[r2SCAN+U] AlMnF7 [C2221, orthorhombic]: ρ = 3.69 g cm⁻³, formation energy ΔEcp relative to the most competing phases = 41 meV/atom
[r²SCAN] MnMoNbB2 [P4/mbm, tetragonal], (101) slab: work function φ = 4.4 eV
[r²SCAN] AuZr [P4/nmm, tetragonal], nonmagnetic calculation: mean atomic volume = 20 A^3/atom
[r²SCAN] Y2MnNi2 [Cmce]: magnetic moment per atom = 0.0 μB per atom
[r2SCAN+rVV10] Cs3SbTe4 [I-43m, cubic], (100) slab: E_surf = 0.2 J/m^2
[r²SCAN] IrRuMnSi [F-43m, cubic]: maximum on-site magnetic moment = 3.62 μ_B, spontaneous magnetization = 0.00 T, Fermi-level spin polarization magnitude = 0.00 %, energy of the lowest non-ferromagnetic order relative to the ferromagnetic state = -4.8 meV per magnetic atom
[r²SCAN] FeHf [Cmcm, orthorhombic]: magnetization μ_0M (r2SCAN) = 0.00 T
[r2SCAN+rVV10] Nb3SbS6 [Amm2, orthorhombic]: ρ = 4.62 g cm⁻³, formation energy ΔEcp relative to the most competing phases = 27 meV/atom, E_coh = 5.26 eV/atom, DOS at the Fermi level = 0.32 per eV per atom
[r²SCAN] Zn4YGe2 [Pnma, orthorhombic]: ρ = 6.56 g cm⁻³, E_coh = 2.85 eV/atom, DOS at the Fermi level = 0.134 per eV per atom
[r2SCAN+rVV10] SnGaAgO2 [P-3, trigonal]: ρ = 7.42 g cm⁻³, formation energy ΔEcp relative to the most competing phases = 90 meV/atom, E_coh = 4.35 eV/atom, DOS at the Fermi level = 0.11 per eV per atom
[r²SCAN] YNiSb [F-43m], (310) surface, no spin: E_surf = 1.4 J/m^2
[r²SCAN] Ir2CuO5 [C2/c, monoclinic]: ρ = 10.11 g cm⁻³, formation energy ΔEcp relative to the most competing phases = 207 meV/atom, E_coh = 4.74 eV/atom, DOS at the Fermi level = 0.31 per eV per atom
[r²SCAN] Ge2NbO6 [Cmcm, orthorhombic]: formation energy = -2.1 eV/atom
[r2SCAN+rVV10] CrNCl [Pmmn, orthorhombic]: mean atomic volume = 16 A^3/atom
[HSE] MnBaO2 [I-42d, tetragonal]: calculated energy gap = 2.9 eV
[r²SCAN] MnSr5O6 [Pca21, orthorhombic]: maximum on-site magnetic moment = 3.62 μ_B, spontaneous magnetization = 0.00 T, energy of the lowest non-ferromagnetic order relative to the ferromagnetic state = -70 meV per magnetic atom
[r2SCAN+rVV10] Bi3Lu2 [P4/nmm, tetragonal]: mean atomic volume = 29 A^3/atom
[r²SCAN] MnGeTe3 [R-3, rhombohedral]: mean atomic volume = 30 A^3/atom
[GGA-PBEsol] ordered W0.5Mo0.5Fe [R3m, rhombohedral]: formation energy = 0.0 eV/atom
[r2SCAN+U] Cu2Au2TiO4 [P-1]: ρ = 9.39 g cm⁻³, formation energy ΔEcp relative to the most competing phases = 99 meV/atom, DOS at the Fermi level = 0.19 per eV per atom
[r²SCAN] MnBeF6 [P21/c, monoclinic]: mean atomic volume = 12 A^3/atom
[r2SCAN+rVV10] PbS2 [P-3m1], (0001) surface: valence band maximum below the vacuum level = 6.8 eV
[r2SCAN+rVV10] VNa3H6 [P21/c, monoclinic], (101) slab (remark: perhaps lowered by a distortion): E_surf = 0.6 J/m^2
[r²SCAN] Ti3Mo2C3N2 [R-3m]: compression modulus = 317 GPa
[r²SCAN] Al4CoFe3 [P4/mmm, tetragonal]: mean atomic volume = 12 A^3/atom
[r²SCAN] CuMoO3 [P-1]: formation energy = -1.6 eV/atom
[r²SCAN] Li3O [Fd-3m]: calculated energy gap = 0.0 eV
[r²SCAN] Ga5K12Ge7H41 [Pm, monoclinic]: energy required to liberate one H2 molecule = 0.20 eV per molecule, weight fraction released as H2 in the first step = 1.03 %
[r2SCAN+rVV10] ordered Sn0.5Ge0.5O2 [Pbcn, orthorhombic]: calculated direct band gap = 2.28 eV
[r²SCAN] Ta2ZnN4 [P63mc, hexagonal]: formation energy = -1.0 eV/atom
[GGA-PBEsol] Be3Rh4Co3 [P4/mmm, tetragonal]: shear modulus of elasticity = 106 GPa, elastic modulus = 276 GPa
[r2SCAN+rVV10] SnPbSe2 [R-3m, rhombohedral]: mean atomic volume = 28 A^3/atom